## polar o-phase (Pca21) Hf0.5Zr0.5O2 (111) layer between two grounded Rh (111) contacts, 6 cation planes thick, ordered alloy, fcc Rh strained to fit the film, abrupt single-domain model, polarization counted from cubic fluorite, with 1 O removed for each outermost cation at its top interface, polarized away from the top interface, at the interface that the polarization points toward
r²SCAN+rVV10 results
remark: not checked against measurements
d_int (last cation plane of the film to first plane of the electrode): 2.71 angstrom
interface-plane rumpling on the electrode side: 0.17 angstrom
areal charge density σ of the nearer electrode half from Bader analysis: -1.20 e/nm²
average atoms-in-molecules (AIM) charge q(O) of the film's outermost oxygen: -1.25 e
max. height of film O above the film's terminating cation layer: 0.76 angstrom